Formula	Symmetry	System	Theory	Remark	Result
NiCuAl4	P4/mmm	-	MACE-MPA-0 (machine-learned potential)	-	volume 16 Å³/atom
MgCdTe2	I-42d, no. 122	uniaxial strain ε = +2% along [001]	PBE	-	volume 35 Å³/atom
Mg4Si3GeN8	P1	-	r2SCAN	-	computed smallest direct gap 4.726 eV
NbWS3Se	P3m1, no. 156	(0001) plane strained biaxially by +1.5%	rev-vdW-DF2	-	volume 20 Å³/atom
TiSiO4	Cmmm, no. 65	-	PBE	doubtful: it includes the strain energy of another functional's geometry	formation energy -2.8 eV/atom
L21 TaFe2Al	-	-	r2SCAN	-	bulk modulus 240 GPa
ScCu3In2O6	C2/m	-1.5% uniaxial strain along [100]	PBE	-	energy relative to the unstrained cell 1.795 meV/atom; uniaxial stress, positive in tension -2.650 GPa
As2Se3	-	atomically thin sheet, -2.4% uniaxial strain along the shortest lattice vector	LDA	-	lattice constant a 3.600 Å; lattice constant b 9.350 Å; mean distance to the nearest neighbour 2.493 Å; height between the outermost atoms 5.671 Å; shortest distance from Se to its first shell of neighbours 2.421 Å; longest distance from Se to its first shell of neighbours 2.979 Å
YScO3	Imma, no. 74	-	PBEsol	-	volume 12 Å³/atom
thortveitite-type Cd2V2O7	-	(001) plane strained biaxially by -3.6%	PBEsol	-	energy relative to the unstrained cell 9.784 meV/atom; mean in-plane stress, positive in tension -2.929 GPa
ZrAuPb2	P4/nmm	-	vdW-DF-cx	-	volume 23 Å³/atom
Zr3Ge3N8	R3	-	PET-OMat-S (machine-learned potential)	-	elastic constant C44 61.91 GPa; Poisson's ratio (Hill average) 0.304; longitudinal speed of sound in a polycrystal 5.902 km/s; transverse speed of sound in a polycrystal 3.132 km/s; elastic Debye temperature 440.3 K
InAlAs2	Pmn21, no. 31	-	r2SCAN	-	density 4.753 g/cm³; mean distance to the nearest neighbour 2.495 Å; lattice constant a 4.157 Å; lattice constant b 8.337 Å; lattice constant c 5.880 Å; mean distance from the In site to its 4 nearest neighbours 2.629 Å
HfTiSi2	P21/m	-	SevenNet-l3i5 (machine-learned potential)	-	formation energy -0.8 eV/atom
GdTiO2S	P4/mmm	-	MACE-MPA-0 (machine-learned potential)	without LO-TO splitting	highest zone-center phonon 449 cm-1
2H delafossite CuInO2	-	(0001) plane strained biaxially by -3.6%, remaining dimensions unchanged	PBEsol	-	lowest optical phonon at the zone centre (negative if imaginary) 23.94 cm⁻¹